We ran PBEsol on Fe_Pt at the 60° 1/2⟨110⟩ dislocation in Pt (Fm-3m, cubic) (b = 1/2⟨110⟩, line direction ⟨110⟩, slip plane (111), defect spacing of 8.3 Å along the line) and found that its shortest bond length of Fe at the dislocation core is 2.66 Å, its q_Löwdin(Fe) at the dislocation core is 0.62 e, its local magnetic moment of Fe at the dislocation core (Hirshfeld partitioning) is 3.17 μB, its distance from the dislocation core center to the most stable site is 5.3 Å and its excess Voronoi volume of the lowest-energy site, evaluated in the undecorated dislocation core is -1.1 %.